First-principles data

| Compound | Symmetry | Theory | Remark | Volume [Å³/atom] |
|---|---|---|---|---|
| AgZn₂AlS₄ | I4̄2m | HSE06 | - | 20.6 |
| SrHfPt | P4/nmm | SevenNet-0 (machine-learned potential) | doubtful: it relaxed to a cell whose proportions differ from the given one's by over 8% | 28.2 |
| Y2Co3RhB4C2 | C222 | GGA-PBEsol | - | 10.8 |
| ilmenite MgSnO₃ | - | SevenNet-0 (machine-learned potential) | - | 11.7 |
| Y₅Sc₃As₈ | R3̄m | optPBE-vdW | - | 23.4 |
| Ca₃MoO₆ | R3̄ | HSE06 | - | 13.8 |
| TiAl₃ | Fmmm | PET-OMAD-S (machine-learned potential) | - | 15.6 |
| BaMo₃Te₃ | P6₃/m | HSE06 | - | 26.1 |
| SrCuScN | P4/nmm | r²SCAN | - | 19.7 |
| Mg4Sn3 | Immm | r²SCAN | - | 23.3 |
| WSSe | Pnnm | rev-vdW-DF2 | - | 19.3 |
| MgCd₂Se₃ | P3m1 | PET-MAD-S 1.6 (machine-learned potential) | - | 28.0 |
| Hg₄Sr₃ZnO₈ | R3̄m | GGA-PBEsol | - | 18.0 |
| FeIr₂Al₄ | P4/mmm | GGA-PBEsol | - | 14.3 |
| AlB₂PAs₂ | Imm2 | r²SCAN | - | 15.8 |
| LiAgHgBr₄ | I4̄ | SCAN+rVV10 | - | 29.1 |
| Hg6TeSSe4 | Cm | GGA-PBEsol | - | 29.3 |
| Sc5Cu4Al | P4/mmm | r2SCAN+D3(BJ)-ATM | - | 17.2 |
| InGa4AsSb4 | R3m | r²SCAN | - | 28.9 |
| RhCu₈ | I4/mmm | GGA-PBEsol | - | 11.6 |
| Sn2AgAu3In2Bi2 | P3m1 | PET-MAD-S 1.6 (machine-learned potential) | - | 28.1 |
| MgIr₈ | I4/mmm | r²SCAN | - | 14.4 |
| KNaLiLaI₆ | R3 | GGA-PBEsol | - | 39.8 |
| SrAl | P6₃/mmc | GGA-PBEsol | - | 35.8 |